{"formula": "Fm-3m Al(111) on F-43m ZnS(111)A, fit 2", "xc": "r2SCAN+rVV10", "remark": "this method failed a lab check: work of separation", "work of interfacial separation [J m⁻²]": 1.04}
{"formula": "tetragonal BaSrTi2O6(110) [perovskite (100)] with a cubic Ir(100) overlayer", "xc": "r2SCAN+rVV10", "remark": "this method failed a lab check: work of separation", "work of interfacial separation [J m⁻²]": 2.96}
{"formula": "orthorhombic SrHfO3(001) with a cubic LiF(100) overlayer, lattice match 2", "xc": "r2SCAN+rVV10", "work of interfacial separation [J m⁻²]": 0.550, "shortest film–substrate distance [Å]": 1.81, "interface dipole [eV]": -1.43}
{"formula": "rhombohedral InF3(0001) with a cubic NiAl(111) overlayer", "xc": "r2SCAN+rVV10", "remark": "this method failed a lab check: work of separation", "work of interfacial separation [J m⁻²]": 1.53}
{"formula": "Fm-3m SrF2(111) on P63/mmc CaIn2P2(0001)", "xc": "r2SCAN+rVV10", "work of interfacial separation [J m⁻²]": 0.394, "shortest film–substrate distance [Å]": 3.32, "interface dipole [eV]": -0.310}
{"formula": "hexagonal PtSb(10-11) with a hexagonal Zr(10-11) overlayer, lattice match 4", "xc": "r2SCAN+rVV10", "work of interfacial separation [J m⁻²]": 3.81, "shortest film–substrate distance [Å]": 2.55, "Φ(Zr) − Φ(PtSb) [eV]": -0.993}
{"formula": "hexagonal MnBi(10-10) with a cubic Au(100) overlayer, lattice match 2", "xc": "r2SCAN+rVV10", "work of interfacial separation [J m⁻²]": 1.65, "shortest film–substrate distance [Å]": 2.65, "Φ(Au) − Φ(MnBi) [eV]": 0.711}
{"formula": "tetragonal AgGaTe2(110) with a cubic KCl(110) overlayer", "xc": "r2SCAN+rVV10", "work of interfacial separation [J m⁻²]": 0.393, "shortest film–substrate distance [Å]": 2.46, "interface dipole [eV]": -1.64}
{"formula": "tetragonal SrAu2O4(100) with an orthorhombic SrCO3(001) overlayer", "xc": "r2SCAN+rVV10", "work of interfacial separation [J m⁻²]": 1.01, "shortest film–substrate distance [Å]": 2.09, "interface dipole [eV]": -2.39}
{"formula": "cubic AlAs(110) with a cubic NaF(100) overlayer", "xc": "r2SCAN+rVV10", "work of interfacial separation [J m⁻²]": 0.468, "shortest film–substrate distance [Å]": 1.79, "interface dipole [eV]": -2.11}
{"formula": "Fm-3m Rb2O(111) on Pm-3m CsBr(110)", "xc": "r2SCAN+rVV10", "work of interfacial separation [J m⁻²]": 0.236, "shortest film–substrate distance [Å]": 3.31, "interface dipole [eV]": -0.979}
{"formula": "rhombohedral Cr2O3(0001) with a cubic FeNi3(111) overlayer", "xc": "r2SCAN+rVV10", "remark": "this method failed a lab check: work of separation", "work of interfacial separation [J m⁻²]": 1.63}
{"formula": "Fm-3m NaF(100) on Fm-3m SrS(100)", "xc": "r2SCAN+rVV10", "work of interfacial separation [J m⁻²]": 0.343, "shortest film–substrate distance [Å]": 2.72, "interface dipole [eV]": -0.941}
{"formula": "cubic Lu2O3(110) with a tetragonal V3B2(110) overlayer", "xc": "r2SCAN+rVV10", "remark": "this method failed a lab check: work of separation", "work of interfacial separation [J m⁻²]": 2.09}
{"formula": "rhombohedral GaF3(10-14) with an orthorhombic Ni2Si(001) overlayer", "xc": "r2SCAN+rVV10", "remark": "this method failed a lab check: work of separation", "work of interfacial separation [J m⁻²]": 1.23}
{"formula": "I4/mcm Pt3Ge(101) on Fm-3m Li2O(111)", "xc": "r2SCAN+rVV10", "remark": "this method failed a lab check: work of separation", "work of interfacial separation [J m⁻²]": 1.03}